Computed values

With r²SCAN + T-matrix and Boltzmann transport, we obtain for Mg replacing Al (Mg$_{Al}$) in AlN (1E20 defects/cc, defect charge -1, free-carrier scattering off) (remark: this method missed its lab check on dopants that give free carriers; the defect's scattering is probably a little low) an average inverse phonon lifetime due to defects at 2 THz of 0.073 ns⁻¹, an average inverse phonon lifetime due to defects at 3 THz of 0.38 ns⁻¹, an average inverse phonon lifetime due to defects at 4 THz of 1.3 ns⁻¹, an average inverse phonon lifetime due to defects at 6 THz of 13 ns⁻¹, an average inverse phonon lifetime due to defects at 8 THz of 42 ns⁻¹ and an average inverse phonon lifetime due to defects at 12 THz of 24 ns⁻¹.

Calculations on the SiClBr$_2$ + Br⁻ channel of DEA to gaseous SiClBr$_3$ with PBE0-D3(BJ)//ωB97X-D3(BJ) (remark: not checked against measurements) yield a thermochemical threshold E$_{th}$(0 K) of 0.47 eV.